Computed values

orthorhombic CdHg3STe3 [No. 38] (+0.8% equibiaxial strain in (001)) was studied in r2SCAN+D4, where its ΔE vs. the undeformed cell equals 0.464 meV per atom and its average of the two in-plane principal stresses (tension taken as positive) equals 0.273 GPa.
Within DFT-LDA, Cd2Hg2ZnSe5 [R3m] (+2.4% biaxial strain in the (10-10) plane) is found to have a ΔE vs. the undeformed cell of 6.560 meV per atom and an average of the two in-plane principal stresses (tension taken as positive) of 1.661 GPa.
monoclinic monocalcium aluminate (CaAl2O4) [No. 11] (+0.8% equibiaxial strain in (001)) was studied in rigid-ion Morse (force field), where its ΔE vs. the undeformed cell equals 1.567 meV per atom and its average of the two in-plane principal stresses (tension taken as positive) equals 3.030 GPa.
tetragonal AuTa [No. 129] (uniaxially strained by -2.4% along [100]) was studied in PET-OMAD-S (machine-learned potential), where its ΔE vs. the undeformed cell equals 6.157 meV per atom and its uniaxial tensile stress (negative in compression) equals -4.597 GPa.
trigonal silver dicyanamide (+3% uniaxial deformation along [1-100], cell otherwise fixed) was studied in GGA-PBEsol, where its ΔE vs. the undeformed cell equals 0.444 meV per atom and its uniaxial tensile stress (negative in compression) equals 0.304 GPa.
Within PET-OMAD-S (machine-learned potential), K2S [Fm-3m] (+3% uniaxial strain along [111]) is found to have a ΔE vs. the undeformed cell of 2.170 meV per atom and a uniaxial tensile stress (negative in compression) of 0.695 GPa.
β-tin telluride (uniaxially strained by -2.25% along [001]) was studied in AM05, where its ΔE vs. the undeformed cell equals 7.310 meV per atom and its uniaxial tensile stress (negative in compression) equals -3.439 GPa.
tetragonal AlGa2NP2 [No. 119] (uniaxially strained by +3% along [001]) was studied in GGA-PBEsol, where its ΔE vs. the undeformed cell equals 4.977 meV per atom and its uniaxial tensile stress (negative in compression) equals 3.273 GPa.
Within GGA-PBEsol, hexagonal AgAuCs2Te2 [No. 187] (uniaxially strained by +1% along [0001]) is found to have a ΔE vs. the undeformed cell of 0.346 meV per atom and a uniaxial tensile stress (negative in compression) of 0.309 GPa.
Within AM05+U, alpha-sodium cobalt oxide (+2% equibiaxial strain in (0001)) is found to have a ΔE vs. the undeformed cell of 8.065 meV per atom and an average of the two in-plane principal stresses (tension taken as positive) of 7.063 GPa.
Within r2SCAN meta-GGA, beta-bismuth tetratitanate (-1% equibiaxial strain in (001)) is found to have a ΔE vs. the undeformed cell of 2.179 meV per atom and an average of the two in-plane principal stresses (tension taken as positive) of -2.880 GPa.
InAlN2 [P3m1] (-1% biaxial strain in the (11-20) plane) was studied in PET-MAD-S 1.6 (machine-learned potential), where its ΔE vs. the undeformed cell equals 2.612 meV per atom and its average of the two in-plane principal stresses (tension taken as positive) equals -3.298 GPa.
Within PET-OMAD-S (machine-learned potential), tetragonal PdPt3 [No. 139] (+1.5% equibiaxial strain in (001)) is found to have a ΔE vs. the undeformed cell of 3.089 meV per atom and an average of the two in-plane principal stresses (tension taken as positive) of 2.159 GPa.
Within r2SCAN meta-GGA, rhombohedral B2O6PtSr [No. 148] ((11-20) plane strained biaxially by +3%, remaining dimensions unchanged) is found to have a ΔE vs. the undeformed cell of 17.08 meV per atom and an average of the two in-plane principal stresses (tension taken as positive) of 7.362 GPa.
wurtzite ZnO [P63mc] (+0.8% biaxial strain in the (10-10) plane) was studied in AM05, where its ΔE vs. the undeformed cell equals 0.773 meV per atom and its average of the two in-plane principal stresses (tension taken as positive) equals 1.301 GPa.
3R-copper aluminum oxide (+3% equibiaxial strain in (10-10)) was studied in r2SCAN meta-GGA, where its ΔE vs. the undeformed cell equals 25.67 meV per atom and its average of the two in-plane principal stresses (tension taken as positive) equals 13.06 GPa.
zinc-blende AlP [F-43m] (+1.5% shear strain between [110] and [001]) was studied in r2SCAN meta-GGA, where its ΔE vs. the undeformed cell equals 0.964 meV per atom and its shear stress equals 1.003 GPa.
tetragonal Br5Cs2MoO [No. 107] (+3% equibiaxial strain in (001)) was studied in CHGNet 0.3.0 (machine-learned potential), where its ΔE vs. the undeformed cell equals 1.438 meV per atom and its average of the two in-plane principal stresses (tension taken as positive) equals 0.194 GPa.
zinc blende cadmium sulfide [No. 216] (+0.5% equibiaxial strain in (110)) was studied in Stillinger-Weber (force field), where its ΔE vs. the undeformed cell equals 0.519 meV per atom and its average of the two in-plane principal stresses (tension taken as positive) equals 0.664 GPa.
Within PBEsol0, cubic TiS2 [Fd-3m] (-0.75% biaxial strain in the (110) plane) is found to have a ΔE vs. the undeformed cell of 1.046 meV per atom and an average of the two in-plane principal stresses (tension taken as positive) of -1.123 GPa.
cubic BeS4Zn3 [No. 215] (+1.6% uniaxial deformation along [001], cell otherwise fixed) was studied in DFT-LDA, where its ΔE vs. the undeformed cell equals 1.756 meV per atom and its uniaxial tensile stress (negative in compression) equals 2.004 GPa.
trigonal Al2SSe3Tl2 [No. 156] (-1% equibiaxial strain in (0001)) was studied in r2SCAN meta-GGA, where its ΔE vs. the undeformed cell equals 1.817 meV per atom and its average of the two in-plane principal stresses (tension taken as positive) equals -1.279 GPa.
Within optB88-vdW, monoclinic Br6F3Lu2Y [No. 12] (uniaxially strained by +1% along [001]) is found to have a ΔE vs. the undeformed cell of 0.311 meV per atom and a uniaxial tensile stress (negative in compression) of 0.368 GPa.
tetragonal potassium azide (uniaxially strained by -1% along [100]) was studied in PET-OMAD-S (machine-learned potential), where its ΔE vs. the undeformed cell equals 0.191 meV per atom and its uniaxial tensile stress (negative in compression) equals -0.388 GPa.